Calculated properties

a calculation of effective masses (r2SCAN on HSE06's structure, without spin-orbit coupling) gives Mg6SbPN2 (P4/mmm) a minimum eigenvalue of the hole effective-mass tensor of 0.12 m_e, an effective hole mass mh* along the direction of largest mass of 0.95 m_e, a splitting between the top two valence bands at the VBM of 0.23 eV, a minimum CB to CB+1 separation ΔE_min around the CBM of 0.00 eV, a minimum splitting between the top two valence bands near the VBM of 0.17 eV and a magnitude of the exchange splitting of the conduction band edge of 0.00 eV.
a calculation of effective masses (r2SCAN on HSE06's structure, without spin-orbit coupling) gives YIn(AsO4)2 (I-4m2) a minimum eigenvalue of the hole effective-mass tensor of 2.84 m_e, an effective hole mass mh* along the direction of largest mass of 5.49 m_e, a splitting between the top two valence bands at the VBM of 0.21 eV, a minimum CB to CB+1 separation ΔE_min around the CBM of 2.87 eV and a minimum splitting between the top two valence bands near the VBM of 0.06 eV.
a calculation of effective masses (r2SCAN on HSE06's structure, without spin-orbit coupling) predicts that actinium zinc oxide (Ac2ZnO4) (I4/mmm) has a minimum eigenvalue of the hole effective-mass tensor of 0.48 m_e, a splitting between the top two valence bands at the VBM of 2.01 eV, a minimum CB to CB+1 separation ΔE_min around the CBM of 1.44 eV and a minimum splitting between the top two valence bands near the VBM of 1.56 eV.
a calculation of effective masses (r2SCAN on HSE06's structure, without spin-orbit coupling) gives inverse spinel MgGa2O4 (Imma) a minimum eigenvalue of the hole effective-mass tensor of 0.76 m_e, an effective hole mass mh* along the direction of largest mass of 16.41 m_e, a splitting between the top two valence bands at the VBM of 0.15 eV, a minimum CB to CB+1 separation ΔE_min around the CBM of 2.60 eV and a minimum splitting between the top two valence bands near the VBM of 0.07 eV.
r2SCAN+D4 predicts that W2MoSe4S2 (P3m1) has a minimum eigenvalue of the hole effective-mass tensor of 0.50 m_e, a splitting between the top two valence bands at the VBM of 0.21 eV and an average in-plane hole effective mass of 0.50 m_e.
a calculation of effective masses (r2SCAN on HSE06's structure, without spin-orbit coupling) gives yttrium gallium oxide (YGaO3) (P63/mmc) a minimum eigenvalue of the hole effective-mass tensor of 1.20 m_e, an effective hole mass mh* along the direction of largest mass of 1.55 m_e, a splitting between the top two valence bands at the VBM of 0.64 eV, a minimum CB to CB+1 separation ΔE_min around the CBM of 1.00 eV and a minimum splitting between the top two valence bands near the VBM of 0.33 eV.
a calculation of effective masses (r2SCAN on HSE06's structure, without spin-orbit coupling) gives thallium copper hafnium selenide (TlCuHfSe3) (Cmcm) a minimum eigenvalue of the hole effective-mass tensor of 0.24 m_e, a splitting between the top two valence bands at the VBM of 0.32 eV, a minimum CB to CB+1 separation ΔE_min around the CBM of 0.00 eV, a minimum splitting between the top two valence bands near the VBM of 0.25 eV and a larger of the average electron and hole effective masses in r2SCAN of 0.63 m_e.
a calculation of effective masses (r2SCAN on HSE06's structure, without spin-orbit coupling) gives MgIn2O4 (Imma) a minimum eigenvalue of the hole effective-mass tensor of 2.00 m_e, an effective hole mass mh* along the direction of largest mass of 4.42 m_e, a splitting between the top two valence bands at the VBM of 0.05 eV, a minimum CB to CB+1 separation ΔE_min around the CBM of 3.02 eV and a minimum splitting between the top two valence bands near the VBM of 0.00 eV.
a calculation of effective masses (r2SCAN on HSE06's structure, without spin-orbit coupling) gives CuBO2 (I-42d) a minimum eigenvalue of the hole effective-mass tensor of 6.80 m_e, an effective hole mass mh* along the direction of largest mass of 47.08 m_e, a splitting between the top two valence bands at the VBM of 0.19 eV, a minimum CB to CB+1 separation ΔE_min around the CBM of 3.31 eV and a minimum splitting between the top two valence bands near the VBM of 0.00 eV.
r2SCAN+D4 gives alpha-MoO3 a minimum eigenvalue of the hole effective-mass tensor of 0.91 m_e, an effective hole mass mh* along the direction of largest mass of 15.13 m_e, a splitting between the top two valence bands at the VBM of 0.00 eV and an average in-plane hole effective mass of 1.21 m_e.
r2SCAN+D4 predicts that α-TiNBr has a minimum eigenvalue of the hole effective-mass tensor of 0.21 m_e, a splitting between the top two valence bands at the VBM of 0.22 eV and an average in-plane hole effective mass of 0.27 m_e.
a calculation of effective masses (r2SCAN on HSE06+D3's structure, without spin-orbit coupling) predicts that SbSeI (Pnma) has a minimum eigenvalue of the hole effective-mass tensor of 0.75 m_e, an effective hole mass mh* along the direction of largest mass of 1.22 m_e, a splitting between the top two valence bands at the VBM of 0.08 eV, a minimum CB to CB+1 separation ΔE_min around the CBM of 0.00 eV and a minimum splitting between the top two valence bands near the VBM of 0.00 eV.